[HISS] an O vacancy near the interface of SiO2 on Si(110), 3.4 Å into the amorphous SiO2 from interface 2, at a site bonded to 2 Si (remark: one site in one model; the carrier is trapped on other atoms nearby; its rebonding leaves an atom further out short of a bond; the same calculation in HSE06 missed its lab check): effective correlation energy U (charge +1) = -1.06 eV
[r2SCAN ΔSCF on r2SCAN+rVV10 geometries] anatase TiO2(001) hydroxylated to 4.7 terminal OH groups/nm², Al atom (bonded to 3 Cl, and to O of the surface) of intact adsorbed AlCl3, areal coverage of 0.78 per square nanometer (remark: its lab check passed, but had no case like this; the real surface's full reconstruction is left out; its calibration, in a metal, may not carry over): core-level Al 2p3/2 binding energy (from the vacuum level of the adsorbate-free surface, calibrated to one measured line) = 80.23 eV
[HSE] wurtzite GaN (space group P63mc, hexagonal), complex of cadmium on the gallium site and sulfur on the nitrogen site, charge +1, spin 1/2, about C1 symmetry, nucleus: Ga with 4 N at 1.92 to 1.96 Å, 5.21 Å from the atom with the most spin (remark: the isotropic part lacks core polarization): principal ⁶⁹Ga hyperfine value (smallest in size) = -21.2 MHz, principal ⁶⁹Ga hyperfine value (middle in size) = -29.1 MHz, principal ⁶⁹Ga hyperfine value (largest in size) = -30.7 MHz
[ωB97M-V/SMD//B3LYP-D4] aqueous-phase peracetic acid oxidation of the Si-Sn bond in a SiH3-SnH3 cluster representing SiGeSn, with 3 extra water molecules treated explicitly, 1 mol L⁻¹ etchant, oxidation via a multistep mechanism (remark: this method missed its lab check; no saddle was found, so a constrained structure stands in for it): Gibbs energy of the first transition state relative to the separated reactants (Si-O forms, 25 °C) = 96.5 kJ/mol
[harmonic transition-state theory on optB88-vdW//rev-vdW-DF2] reaction Mo(N(CH3)2)4* + H* → Mo(N(CH3)2)3* + HN(CH3)2* on Mo(321) (remark: the same calculation in rev-vdW-DF2 missed its lab check on barriers; the barrier may be far too high, as the path may not begin at the reactant's lowest pose; only an estimate, as no saddle converged): log10 of the forward rate constant in s⁻¹ (400 °C, per site at unit coverages) = 6.6, log10 of the backward rate constant in s⁻¹ (300 °C, per site at unit coverages) = -2.8
[HSE06 + one-dimensional multiphonon theory] wurtzite AlN (space group P63mc, hexagonal), aluminum self-interstitial, net magnetization 1 μB (q = 0), 0 μB (q = -1), metastable geometry for q = 0 (remark: such values missed their lab check badly, and real capture can be far faster): direct multiphonon capture cross-section at 300 K (electron capture at charge 0) = 2.2e-16 cm², direct multiphonon capture cross-section at 150 K (electron capture at charge 0) = 3.4e-16 cm², direct multiphonon capture cross-section at 450 K (electron capture at charge 0) = 1.6e-16 cm², direct multiphonon capture coefficient at 300 K (electron capture at charge 0) = 4.7e-09 cm³/s, activation energy of the capture cross-section near 300 K (electron capture at charge 0) = -0.02 eV
[LAK + Landauer transport] interstitial F at the Σ5 (310)[001] symmetric tilt grain boundary in θ-CuAl2, GB solute coverage = 1.1 atoms nm⁻² (remark: the same calculation in r2SCAN missed its lab check on pure metals' clean boundaries; may include another fault beside the boundary; may not be converged): specific resistance added to the clean boundary's = 0.125 fΩ m², specific resistance = 0.649 fΩ m², mean electron reflection probability = 37.1 %, Landauer conductance per area = 0.5720 ×10¹⁵ S/m²
[GGA-PBEsol] anatase-type TiO2–HfO2 superlattice with (100) stacking, 2 and 2 cation planes in turn, stress-free, space group P2/c, the ideal anatase cell's axes, single domain at 0 K and fixed strain (remark: the same calculation in r2SCAN+rVV10 missed its lab check; functionals give different space groups): mean static permittivity = 37.3, static permittivity normal to the layers = 24.8, static permittivity along a = 24.8, static permittivity along b = 60.8, static permittivity along c = 26.3
[HSE] H_i defect in amorphous In-Ga-Mg oxide, cation ratio In:Ga:Mg = 1:1:1, structure 1, 154 atoms per cell, EF = EC, μ = ½E(H2) (remark: a learned potential made the glass; not checked against measurements; corrected for the glass's own relaxation): formation energy at the most stable site (charge +1) = -0.86 eV
[HSE06-D3(BJ)//r2SCAN+rVV10] OH-terminated α-cristobalite SiO2(101), 4.9 single SiOH/nm², reaction O-Co(iPr-amd)* + H2O + H2O → O-Co(OH)* + HiPr-amd + H2O (co-reactant's ligand exchange; following O-H* + Co(iPr-amd)2 → O-Co(iPr-amd)* + HiPr-amd; the grafted Co is bonded to one O and one OH of the surface; iPr-amd = N,N'-diisopropylacetamidinato), 1.63 nm² supercell (remark: not checked against measurements; the reference surface isn't in its lowest form; the reference surface relaxed to a lower form): co-adsorption energy of both molecules before reaction (negative if bound) = -1.27 eV, reaction energy (from the separated reactants to the separated products) = 1.05 eV, reaction energy (from the separated reactants to the adsorbed products, before desorption) = -1.30 eV, desorption energy of both gaseous products = 2.35 eV
[r2SCAN on PBEsol geometries] cubic ScAl3 (space group Pm-3m, cubic), Pd randomly substituted for Al, Al-site fraction 16%, overall site fraction 12.0/100: rough share of the projected density of states at the Fermi level (on Sc) = 54 %, rough share of the projected density of states at the Fermi level (on Al) = 19 %, rough share of the projected density of states at the Fermi level (on Pd) = 26 %
[r2SCAN+rVV10] MoS2 (space group P63/mmc), 2H polytype, in shear on (0001) along [1-100], other stresses relaxed: stiffness of the softest long-wavelength acoustic wave (at 4.4% shear strain) = 5.0 GPa
[RPBE//rev-vdW-DF2] NiCp(NO) adsorbed on Ni/Si-terminated NiSi(111) precovered with 1.9 (Cp) per nm², supercell area of 1.54 nm² (remark: the same calculation in rev-vdW-DF2 missed its lab check on clean surfaces): adsorption energy (negative if bound) = -1.01 eV
[HSE06 ΔSCF on r2SCAN geometries] amorphous In-Ga-Zn-O (In:Ga:Zn = 5:1:6), In atom (with a share of the trapped electrons; neighbours O at 2.16, 2.23 and 2.29 Å; nearest metal Zn at 2.89 Å; 2.73 Å from the defect) at interstitial H (charge -1; as a hydroxyl; nearest metals Zn at 2.5 Å, Zn at 2.6 Å, Ga at 2.7 Å, In at 2.7 Å and In at 2.8 Å) (remark: not checked against measurements; a learned potential made the glass; it may ionize in a larger cell; metals trap two of the electrons, and in HSE06 such forms are almost never as stable as charge +1; includes a lasting rearrangement of the glass; without the cell's charged background, about 0.2 eV higher per unit of positive charge): core-level In 3d binding-energy shift (relative to its element's mean in the defect-free film) = -0.27 eV
[r²SCAN] 4H-SiC, tungsten interstitial, polytype 4H, total charge Q = +4: Bader charge of C (one atom 1.9 Å from the defect's centre) = -1.91 e, Bader charge of C (mean over 2 atoms 2.2 Å from the defect's centre) = -2.52 e, Bader charge of Si (one atom 2.3 Å from the defect's centre) = 2.52 e, Bader charge of C (mean over 2 atoms 2.3 Å from the defect's centre) = -2.56 e, Bader charge of Si (mean over 2 atoms 2.4 Å from the defect's centre) = 2.65 e, Bader charge of Si (mean over 2 atoms 2.5 Å from the defect's centre) = 2.66 e
[ωB97X-D3(BJ)] the reactant complex of the gas-phase ligand exchange ReF6 + Al(C2H5)3 → Re(C2H5)F5 + Al(C2H5)2F, doublet: entropy at 298 K and 1 bar relative to the separated reactants = -150.5 J/(mol K), total Hirshfeld charge on the first reactant's atoms = 0.22 e, net spin population on the first reactant's atoms = 1.00
[r2SCAN-D4/SMD//B3LYP-D4] Si-H bond of Si(SiH3)2(OH)-H, a cluster model of Si, cleaved in water by F⁻ with NH4⁺, extra explicit H2O: 3, etchant: 1 mol/L, preassociated, mechanism: associative (remark: this method missed its lab check): Gibbs energy barrier at 25 °C (largest rise from the reactants or any minimum reached first) = 52.7 kJ/mol, log10 of the Eyring rate per bond in s⁻¹ (25 °C, 1 mol/L of preassociated etchant) = 3.6
[r2SCAN on r2SCAN+rVV10 geometries] OH-terminated amorphous HfO2 (6.7 OH nm⁻²), surface O atom (bonded to H and Hf, and to Si of the adsorbate; 0.1 Å below the adsorbate-free surface's top heavy atom; one of 2 alike) beside intact adsorbed SiI4, areal coverage of 0.84 per square nanometer (remark: one small patch, and a learned potential made the glass; at best metastable, as a reacted form is lower): Bader charge of O (ground state) = -1.47 e, Bader charge of O (with the core hole, counting its charge) = -0.93 e, range of the initial-state O 1s shifts over the like atoms (highest less lowest) = 0.18 eV
[LAK on r2SCAN geometries] amorphous In-Ga-Zn-O (In:Ga:Zn = 4:1:1), In atom (bonded to 6 O; 3.84 Å from the defect) at an O vacancy with one H 3.5 Å away (charge -1; as H on metal; the missing O was bonded to 2 In and 1 Ga; the metals nearest to the vacant site are In at 1.7 Å, In at 1.8 Å, In at 2.1 Å, In at 3.0 Å and In at 3.6 Å) (remark: such values missed their lab check, which had only other elements; a learned potential made the glass; it may ionize in a larger cell; metals trap two of the electrons, and in HSE06 such forms are almost never as stable as charge +1): quadrupole coupling C_Q of ¹¹⁵In = -176 MHz
[RPBE//rev-vdW-DF2] reaction WH2Cp2(g) + 10 H2O2(g) → W(s) + 10 CO2(g) + 16 H2(g) (remark: this method missed its lab check, putting depositions too far uphill): electronic reaction energy = -28.23 eV, reaction free energy with each gas at 1 bar (200 °C) = -39.47 eV, reaction free energy with each gas at 1 bar (300 °C) = -41.22 eV, reaction free energy with each gas at 1 bar (400 °C) = -42.99 eV
[r²SCAN] RuTi (space group Pm-3m), interstitial Cl, under 1 bar each of HCl and H2, if no compound forms (remark: not checked against measurements): log10 of the solubility in Cl atoms per host atom (100 °C) = -87.2, log10 of the solubility in Cl atoms per host atom (400 °C) = -50.7, log10 of the solubility in Cl atoms per host atom (800 °C) = -33.7
[rev-vdW-DF2] SiH2Cl2 adsorbed on Si-terminated MnP-type RhSi(011) (axes b < a < c) precovered with 4.4 CH2CHCH2 per nm², supercell area of 1.58 nm²: Cl-Si bond length within the adsorbate = 2.06 Å, Si-H bond length within the adsorbate = 1.48 Å
[PBE0-D3(BJ)//ωB97X-D3(BJ)] the gas-phase dissociative ionization e⁻ + Cr(CO)4(SMe2) → Cr(CO)4 + Me2S⁺ + 2 e⁻ (remark: not checked against measurements): thermochemical threshold energy at 0 K = 10.01 eV
[harmonic transition-state theory on rev-vdW-DF2] the reaction HCN* → CH* + N* on Si-terminated tetragonal WSi2(112) precovered with 14.5 Si per nm², 1.24 nm² cell (remark: this method missed its lab check on clean surfaces' barriers; an adsorbed state may be short-lived; the surface itself rearranges; the search may have missed a lower arrangement of the layer): log10 of the forward rate constant in s⁻¹ (200 °C) = 10.4, log10 of the forward rate constant in s⁻¹ (300 °C) = 10.8, log10 of the forward rate constant in s⁻¹ (400 °C) = 11.1